DFT results

DFT (PBE) predicts that TaAl3 (P4/mmm) has a density of states within about 0.2 eV of the Fermi level of 0.403 states/eV per atom and a mean Fermi velocity of 5.984 10⁵ m/s. DFT (LDA) predicts that Ti2CAs (#166) has a density of states within about 0.2 eV of the Fermi level of 0.767 states/eV per atom and a mean Fermi velocity of 3.011 10⁵ m/s. DFT (LDA) gives MgAl (#227) (on the lattice of LiAl) a density of states within about 0.2 eV of the Fermi level of 0.395 states/eV per atom. PW91 gives L12 TiPd3 (on the lattice of TiZn3) (remark: doubtful) a density of states within about 0.2 eV of the Fermi level of 0.363 states/eV per atom. DFT (r2SCAN) predicts that dizirconium silicide (#140) has a density of states within about 0.2 eV of the Fermi level of 0.439 states/eV per atom, a Drude plasma energy (mean over directions) of 3.546 eV, a Drude plasma energy (in the basal plane) of 2.802 eV, a Drude plasma energy (along c) of 4.693 eV, a resistivity times mean free path, ρλ (mean over directions) of 19.43 10⁻¹⁶ Ω m² and a resistivity times mean free path, ρλ (in the basal plane) of 28.22 10⁻¹⁶ Ω m². DFT (PBEsol) gives AlIn2N2P (I-4m2) a density of states within about 0.2 eV of the Fermi level of 0.081 states/eV per atom. DFT (PBEsol) gives TiMoN (#109) (on the lattice of WMoN) a density of states within about 0.2 eV of the Fermi level of 0.748 states/eV per atom, a Drude plasma energy (mean over directions) of 3.229 eV, a Drude plasma energy (in the basal plane) of 3.519 eV, a Drude plasma energy (along c) of 2.552 eV, a resistivity times mean free path, ρλ (mean over directions) of 13.00 10⁻¹⁶ Ω m² and a resistivity times mean free path, ρλ (in the basal plane) of 11.68 10⁻¹⁶ Ω m². DFT (LDA) gives AuCu3-type YIn3 a density of states within about 0.2 eV of the Fermi level of 0.437 states/eV per atom and a mean Fermi velocity of 7.428 10⁵ m/s. DFT (LDA) gives Ti2RuMo (P4/mmm) a density of states within about 0.2 eV of the Fermi level of 0.715 states/eV per atom and a mean Fermi velocity of 5.364 10⁵ m/s. DFT (PBEsol) predicts that hexagonal nickel monoselenide (#194) has a density of states within about 0.2 eV of the Fermi level of 0.619 states/eV per atom, a mean Fermi velocity of 4.407 10⁵ m/s, a Drude plasma energy (mean over directions) of 5.361 eV, a Drude plasma energy (in the basal plane) of 4.805 eV, a Drude plasma energy (along c) of 6.328 eV and a resistivity times mean free path, ρλ (mean over directions) of 8.219 10⁻¹⁶ Ω m². DFT (PBE) gives B1 titanium(IV) carbide (+2.4% biaxial strain in the (001) plane) a density of states within about 0.2 eV of the Fermi level of 0.151 states/eV per atom, a mean Fermi velocity of 5.642 10⁵ m/s, a Drude plasma energy (mean over directions) of 3.540 eV, a Drude plasma energy (in the basal plane) of 3.572 eV, a Drude plasma energy (along c) of 3.474 eV and a resistivity times mean free path, ρλ (mean over directions) of 24.24 10⁻¹⁶ Ω m². DFT (PBE) gives IrCuAl2 (#123) a density of states within about 0.2 eV of the Fermi level of 0.280 states/eV per atom, a Drude plasma energy (mean over directions) of 5.483 eV, a Drude plasma energy (in the basal plane) of 4.993 eV, a Drude plasma energy (along c) of 6.350 eV, a resistivity times mean free path, ρλ (mean over directions) of 13.16 10⁻¹⁶ Ω m² and a resistivity times mean free path, ρλ (in the basal plane) of 17.32 10⁻¹⁶ Ω m². DFT (r2SCAN) gives TaNbN (#129) a density of states within about 0.2 eV of the Fermi level of 0.531 states/eV per atom, a shear modulus (Hill average) of 114.4 GPa, a Young's modulus (Hill average) of 300.7 GPa, an elastic constant C11 of 459.6 GPa, an elastic constant C12 of 170.7 GPa and an elastic constant C13 of 191.5 GPa. DFT (PBEsol) predicts that W3Ni (#221) has a density of states within about 0.2 eV of the Fermi level of 0.766 states/eV per atom, a mean Fermi velocity of 5.461 10⁵ m/s, a shear modulus (Hill average) of 91.47 GPa, a Young's modulus (Hill average) of 248.7 GPa, an elastic constant C11 of 345.1 GPa and an elastic constant C12 of 270.0 GPa. DFT (PBE) gives Ru3Ag (P4/mmm) a density of states within about 0.2 eV of the Fermi level of 1.332 states/eV per atom and a mean Fermi velocity of 3.548 10⁵ m/s. PBE+D3(BJ) predicts that NaAlSi (#129) (+2% biaxial strain in the (001) plane, other dimensions held) has a density of states within about 0.2 eV of the Fermi level of 0.137 states/eV per atom, an energy relative to the unstrained cell of 5.932 meV/atom and a mean in-plane stress, positive in tension of 2.311 GPa.